At the r2SCAN+rVV10 shifted to the HSE06 gap level, TmHoNa₂Se₄ (P2/m) shows a refractive index at long wavelengths of 2.36, an electronic permittivity of 5.59, a refractive index at 589 nm of 2.51, a birefringence at long wavelengths of 0.131, a birefringence at 589 nm of 0.177 and an onset of direct absorption at 1 per μm of 3.65 eV.

At the r2SCAN+rVV10 shifted to the HSE06 gap level, La₃CsCCl₆ (C2/m) shows a refractive index at long wavelengths of 2.72, an electronic permittivity of 7.38, a refractive index at 589 nm of 1.93, a birefringence at long wavelengths of 0.936, a birefringence at 589 nm of 0.783 and an onset of direct absorption at 1 per μm of 0.86 eV.

At the r2SCAN+rVV10 shifted to the HSE06 gap level, YHBrCl (R3m) shows a refractive index at long wavelengths of 2.02, an electronic permittivity of 4.06, a refractive index at 589 nm of 2.07, a birefringence at long wavelengths of 0.091, a birefringence at 589 nm of 0.106 and a Abbe number of 27.

According to r2SCAN shifted to the HSE06 gap, Ba₂LiB₅O₁₀ (P2₁/m) has a refractive index at long wavelengths of 1.66, an electronic permittivity of 2.75, a refractive index at 589 nm of 1.67, a birefringence at long wavelengths of 0.029, a birefringence at 589 nm of 0.030 and a Abbe number of 72.

According to r2SCAN+U+rVV10 shifted to the HSE06 gap, VBr3 (P-1) has a refractive index at long wavelengths of 2.12, an electronic permittivity of 4.50, a refractive index at 589 nm of 2.27, a birefringence at long wavelengths of 0.205, a birefringence at 589 nm of 0.304 and an onset of direct absorption at 1 per μm of 2.47 eV.

According to r2SCAN shifted to the HSE06 gap, Na3Sc(BO3)2 (P21/c) has a refractive index at long wavelengths of 1.66, an electronic permittivity of 2.75, a refractive index at 589 nm of 1.68, a birefringence at long wavelengths of 0.067, a birefringence at 589 nm of 0.071 and a Abbe number of 47.

At the r2SCAN+rVV10 shifted to the HSE06 gap level, IrNaRbCl₆ (P312) shows a refractive index at long wavelengths of 1.86, an electronic permittivity of 3.46, a refractive index at 589 nm of 1.87, a birefringence at long wavelengths of 0.096, a birefringence at 589 nm of 0.260 and an onset of direct absorption at 1 per μm of 1.49 eV.

According to r2SCAN+U+rVV10 shifted to the HSE06 gap, nickel(II) hexachlorostannate(IV) (P3̄1c) has a refractive index at long wavelengths of 1.89, an electronic permittivity of 3.59, a refractive index at 589 nm of 1.94, a birefringence at long wavelengths of 0.037, a birefringence at 589 nm of 0.041 and a Abbe number of 28.

According to r2SCAN+rVV10 shifted to the HSE06 gap, PdNbRb₂S₄ (Fddd) has a refractive index at long wavelengths of 2.82, an electronic permittivity of 7.94, a refractive index at 589 nm of 1.73, a birefringence at long wavelengths of 0.410, a birefringence at 589 nm of 0.931 and an onset of direct absorption at 1 per μm of 1.25 eV.

At the r2SCAN shifted to the HSE06 gap level, RhCuS₂ (R3m) shows a refractive index at long wavelengths of 3.91, an electronic permittivity of 15.3, a refractive index at 589 nm of 5.14, a birefringence at long wavelengths of 0.187, a birefringence at 589 nm of 0.440 and an onset of direct absorption at 1 per μm of 1.64 eV.

At the r2SCAN+rVV10 shifted to the HSE06 gap level, AgAsS₃ (Pnma) shows a refractive index at long wavelengths of 2.56, an electronic permittivity of 6.55, a refractive index at 589 nm of 2.93, a birefringence at long wavelengths of 0.097, a birefringence at 589 nm of 0.314 and an onset of direct absorption at 1 per μm of 2.13 eV.

According to r2SCAN+rVV10 shifted to the HSE06 gap, KCuUSe3 (Cmcm) has a refractive index at long wavelengths of 2.45, an electronic permittivity of 5.99, a refractive index at 589 nm of 2.71, a birefringence at long wavelengths of 0.343, a birefringence at 589 nm of 0.618 and an onset of direct absorption at 1 per μm of 2.31 eV.

At the r2SCAN shifted to the HSE06 gap level, Sn₂MgY₆S₁₄ (P3) shows a refractive index at long wavelengths of 2.53, an electronic permittivity of 6.41, a refractive index at 589 nm of 2.69, a birefringence at long wavelengths of 0.069, a birefringence at 589 nm of 0.090 and a Abbe number of 13.

At the r2SCAN shifted to the HSE06 gap level, ordered Na₁.₅Li₀.₅PbO₃ (C2/m) shows a refractive index at long wavelengths of 1.99, an electronic permittivity of 3.95, a refractive index at 589 nm of 2.07, a birefringence at long wavelengths of 0.084, a birefringence at 589 nm of 0.094 and a Abbe number of 14.

According to r2SCAN shifted to the HSE06 gap, PdCs₃H₅ (P4/mbm) has a refractive index at long wavelengths of 1.81, an electronic permittivity of 3.29, a refractive index at 589 nm of 1.88, a birefringence at long wavelengths of 0.028, a birefringence at 589 nm of 0.026 and a Abbe number of 17.

At the r2SCAN shifted to the HSE06 gap level, TcMg₃H₇ (P6₃/mmc) shows a refractive index at long wavelengths of 2.12, an electronic permittivity of 4.50, a refractive index at 589 nm of 2.19, a birefringence at long wavelengths of 0.035, a birefringence at 589 nm of 0.046 and a Abbe number of 23.